First-principles data

In-Ga-Zn oxide (amorphous, 1:1:4 metal atomic ratio), O atom (neighbours Zn at 1.95 Å (which has 4 O), In at 2.11 Å (5 O), In at 2.18 Å (5 O), Zn at 2.21 Å (5 O); 2.82 Å from the defect) at an O vacancy (charge +2; the missing O was bonded to 1 In and 3 Zn; nearest metals Zn at 2.4 Å, Zn at 2.4 Å, Zn at 2.4 Å, In at 2.6 Å and Zn at 3.1 Å) by HSE06 ΔSCF on r2SCAN geometries (remark: not checked against measurements; a learned potential made the glass; includes a lasting rearrangement of the glass; without the cell's charged background, about 0.2 eV higher per unit of positive charge) -> O 1s BE shift vs. mean O BE of the defect-free film 0.45 eV
Pd<sub>3</sub>YS<sub>4</sub> [Pm-3n], at the r2SCAN equilibrium geometry by LAK -> Fermi velocity averaged over the Fermi surface 3.53 ×10⁵ m/s
In-Ga-Zn oxide (amorphous, 4:2:3 metal atomic ratio), O atom (bonded to 1 In and 3 Zn at 1.89 to 2.18 Å), non-defective cell, melt-quench realization 3 by LAK on r2SCAN geometries (remark: such values missed their lab check; a learned potential made the glass) -> ¹⁷O NMR quadrupolar coupling parameter C_Q 2.29 MHz
O_Al in Al<sub>3</sub>Ti(110) (Al termination, depth 5.4 Å), O moves off-site on relaxation by RPBE on rescaled rev-vdW-DF2 geometries (remark: the same calculation in rev-vdW-DF2 missed its lab check on pure metals) -> substitution energy of O for Al (O referenced to gas-phase H<sub>2</sub>O minus H<sub>2</sub>, Al to solid Al) 1.89 eV
sublimation Al2(C2H6NO)2(Et)4(s) → Al2(C2H6NO)2(Et)4(g) (C2H6NO has SMILES NCC[O-]), molecular crystal, space group P21/c, Z = 2 in the primitive cell by rev-vdW-DF2 (remark: this method missed its lab check on differences between like compounds; this functional's sublimation energies depend on the pseudopotentials) -> vibrationless sublimation energy Δ<sub>sub</sub>E at 0 K 152.9 kJ/mol, molar sublimation enthalpy Δ_subH_m(298 K) 148.3 kJ/mol, negative of the intermolecular contribution to the lattice energy (−U<sub>inter</sub>) 168.4 kJ/mol, molecular relaxation energy (gas-phase minimum minus isolated molecule at its crystal geometry) -15.5 kJ/mol
C dangling bond with three Si back bonds near the interface of SiO<sub>2</sub> on 4H-SiC{0001} polar faces, 0.8 Å into the 4H-SiC from interface 2, the C face, (000-1), of 4H-SiC against SiO2, total charge 0, reaction: C• + HF → C-F + H by HISS + transition-state theory with a kT/h prefactor (remark: one path at one site in one model; not checked against measurements) -> order of magnitude, log10(k/s⁻¹), of the forward rate with zero-point vibrational energy correction at 125 °C -29.9, order of magnitude, log10(k/s⁻¹), of the forward rate with zero-point vibrational energy correction at 400 °C -12.2, log10 of the backward rate constant in s⁻¹, including ZPE correction, at 125 °C 0.0, log10 of the backward rate constant in s⁻¹, including ZPE correction, at 400 °C 5.5
surface decomposition of MoO<sub>2</sub>I* to MoO<sub>2</sub>* + I* on the Si termination of tetragonal-phase MoSi<sub>2</sub>(112) by rev-vdW-DF2 (remark: this method missed its lab check; the surface itself rearranges) -> activation energy from the adsorbed reactant 0.06 eV
TiCl<sub>3</sub> adsorbate on a Si/Ti-terminated (131) slab of C54-type TiSi<sub>2</sub> (bulk axes a < b < c) by r2SCAN+rVV10//rev-vdW-DF2 (remark: the same calculation in rev-vdW-DF2 missed its lab check) -> adsorbate binding energy (negative = attractive) -4.48 eV, formation energy, ΔE<sub>form</sub>, using solid Ti, HCl gas and H<sub>2</sub> gas as references -7.52 eV
Si<sub>2</sub>N<sub>2</sub>O on Si(001), Si dangling bond (backed by three Si, a centre of the Pb family) near the interface, 0.8 Å into the Si from interface 1, total charge 0, reaction: Si• + H2O → Si-OH + H by HISS (remark: one path at one site in one model; the bonds that change differ from those named; the released atom ends up bonded, not free; not checked against measurements) -> TS energy referenced to the separated reactants, neutral dangling bond and gas-phase H<sub>2</sub>O 1.23 eV
amorphous Ga-Zn-O with Ga:Zn = 5:1, Ga atom (bonded to 5 O; 2.69 Å from the defect) at interstitial H (charge -1; as H on metal; nearest metals Ga at 1.7 Å, Ga at 2.0 Å, Ga at 2.2 Å, Ga at 2.7 Å and Ga at 2.9 Å) by DFT-r2SCAN (remark: not checked against measurements; a learned potential made the glass; usually not the lowest form at this charge; without the cell's charged background, about 0.2 eV higher per unit of positive charge; with the core hole its sign may differ) -> initial-state Ga 1s core-level shift (CLS) from the mean Ga binding energy in the defect-free film -0.16 eV, initial-state Ga 1s core-level binding energy shift relative to the same atom in the defect-free structure -0.18 eV
indium gallium zinc oxide (ZnInGaO<sub>4</sub>) [R3m], Bi-for-Zn substitution by r2SCAN with HSE06 band edges (remark: spin-orbit coupling matters here, and is left out; an unsure finite-size correction; the host's gap may be too narrow) -> (+3/+2) thermodynamic transition level above the valence band edge 0.68 eV, (+3/+2) thermodynamic transition level below the conduction band edge 2.35 eV
Si<sub>2</sub>H<sub>6</sub> on AlN(0001) with 75% of top Al sites capped by NH<sub>2</sub> and 25% by NH<sub>3</sub>, molecular adsorbate, areal density 1.00 nm⁻² by rev-vdW-DF2//r2SCAN+rVV10 (remark: not checked against measurements; the slab has an unscreened polarization field) -> electronic adsorption energy ΔE<sub>ads</sub>, exothermic negative -0.30 eV
hydroxylated α-Al<sub>2</sub>O<sub>3</sub>(0001) (15.3 bridging OH/nm²), band of the C-C stretch of CH3 bonded to C (one mode per cell) at the reacting site after the step O-H* + Hf(MeCp)2Me(OMe) → O-Hf(MeCp)2(OMe)* + CH4, computational cell 1.4 nm² in area by r2SCAN+rVV10 (remark: such values missed their lab check in r2SCAN+rVV10; the product may have lower forms) -> band position (harmonic approximation) 644 cm-1, harmonic wavenumber after deuteration (H → D) 584 cm-1
Sn-doped InGaZnO<sub>4</sub> (R3m, 6.25% of Ga sites, 7.7×10²⁰ cm⁻³), host crystal with unmixed Ga and Zn layers at its undoped r2SCAN lattice constants, regularly spaced neutral dopants, without spin-orbit effects by TASK on r2SCAN geometries (remark: not checked against measurements) -> height of the Fermi level above the conduction band bottom for rigid-band doping of the pure crystal to the same free-electron density 0.918 eV, electronic density of states at E<sub>F</sub> from the undoped band structure, rigidly filled with the same number of conduction electrons 1.5e+21 per eV per cm³
aqueous conversion of [Ni(C2H6O7P2)(H2O)4] (octahedral, triplet, ligand bound by 2 phosphoryl O, protonated at alcohol O and phosphoryl O ×2) to [Ni(C2H6O7P2)(H2O)3] (octahedral, triplet, ligand bound by 1 alcohol OH and 2 phosphoryl O, protonated at coordinated alcohol O and phosphoryl O ×2), balanced by liquid water; ligand, in any protonation state: 1-hydroxyethane-1,1-diphosphonate by LC-ωPBE-D3(BJ)/SMD//B3LYP-D4 with no outer waters (remark: not checked against measurements) -> standard Gibbs energy change (ΔG°, 25 °C) 4.6 kJ/mol
clean cobalt (0001) surface, ordered monolayer of the thiol C8H18S (R-SH → RS* + ½ H2, R = octyl) by r2SCAN+rVV10 on rev-vdW-DF2 geometries (remark: not checked against measurements; a small difference, which magnifies errors) -> incremental reaction energy per added molecule (3.81 → 4.76 nm⁻², negative if exothermic) -2.3 eV, incremental reaction energy per added molecule (4.76 → 5.44 nm⁻², negative if exothermic) -2.7 eV
the gas-phase dissociative electron attachment e⁻ + WClBr4 → WBr4⁻ + Cl by r2SCAN-D4//ωB97X-D3(BJ) (remark: not checked against measurements) -> thermochemical reaction threshold ΔE(0 K) 0.72 eV
Al- and Ta-codoped o-ZrO<sub>2</sub> (Pca2₁), Al at 12.5% and Ta at 12.5% of the cation sublattice, cell and ions relaxed to zero stress, single Zr<sub>24</sub>Al<sub>4</sub>Ta<sub>4</sub>O<sub>64</sub> SQS cell by r2SCAN+rVV10 -> mean BEC of Al 3.40 e, mean BEC of Zr 5.34 e, mean BEC of Ta 6.19 e, mean BEC of O -2.60 e
amorphous SiO<sub>2</sub> surface with an OH density of 4.1 nm⁻², HfCl4 adsorbed on a full inhibitor layer of (3-aminopropyl)triethoxysilane (bound by APTES + H* → SiC7H18NO2* + C2H6O; 1.4 per nm²), 1.45 nm² of surface per supercell by transition-state theory on r2SCAN+rVV10 (remark: not checked against measurements; one patch of a glass that a learned potential made; the slab has a lower form; with estimated vibrations) -> Arrhenius activation energy of molecular desorption at 250 °C 0.88 eV, lg(A/s⁻¹) for desorption of the undissociated molecule, T = 250 °C 18.0, decadic logarithm of the molecular desorption rate constant in s⁻¹ at 150 °C 7.5, decadic logarithm of the molecular desorption rate constant in s⁻¹ at 250 °C 9.5, decadic logarithm of the molecular desorption rate constant in s⁻¹ at 350 °C 10.8
monoclinic hafnia, interstitial N, minimum-energy configuration at every charge state by DFT-r2SCAN (remark: not checked against measurements) -> charge-state +1 relaxation volume, Fermi level pinned to the valence band edge 2.5 Å³, relaxation volume in charge state +1 with the Fermi level at the conduction band minimum 3.4 Å³, sensitivity of the defect formation energy to biaxial tensile strain in the (001) plane, charge state +1, electron chemical potential at the VBM -91 meV/%, formation energy strain slope, uniaxial tension ∥ [100], q = +1, E<sub>F</sub> − E<sub>VBM</sub> = 0 1 meV/%
Ru(0001), with a quarter layer of O in hcp hollows (2×2), C atom (bonded to 3 H, and to Ru of the surface) of intact adsorbed AlMe3, coverage 0.99 per nm² by PBEsol ΔSCF on r2SCAN+rVV10 geometries (remark: its lab check passed, but had no case like this; partly dissociated, with a bond stretched by over 18%; at best metastable, as a reacted form is lower) -> C 1s core-level binding energy relative to E<sub>F</sub> (calibrated against one experimental peak) 283.81 eV
180° (10-10) wall in R3c-structured LiNbO<sub>3</sub>, X DW, +3% biaxial strain ⊥ P<sub>s</sub> by HSE06 on r2SCAN+rVV10 geometries (remark: not checked against measurements) -> calculated band gap E<sub>g</sub> (of a single domain, on the supercell's k-mesh) 4.9 eV, calculated band gap E<sub>g</sub> (with the walls, on the supercell's k-mesh) 4.1 eV, ΔE<sub>VBM</sub> relative to a single domain 0.17 eV, ΔE<sub>CBM</sub> (vs. single domain) -0.67 eV
amorphous In-Ga-Zn oxide (In:Ga:Zn = 2:1:3), O atom (bonded to 1 In, 1 Ga and 2 Zn at 1.88 to 2.21 Å), defect-free, quenched sample 1 by DFT-r2SCAN (remark: such values missed their lab check; a learned potential made the glass) -> ¹⁷O NMR quadrupolar coupling parameter C_Q 2.57 MHz, EFG asymmetry parameter η 0.60
surface step AlH<sub>2</sub>(N(CH<sub>3</sub>)<sub>2</sub>)* → AlH(N(CH<sub>3</sub>)<sub>2</sub>)* + H* on the Al/Co-terminated CoAl(110) surface by rev-vdW-DF2 -> length of the breaking Al-H bond in the transition state 2.24 Å, ν<sub>imag</sub> of the transition state (magnitude, slab frozen) 364 cm-1, net QTAIM charge on the adsorbate in the transition state 0.44 e, ΔZPE‡ (forward) -0.04 eV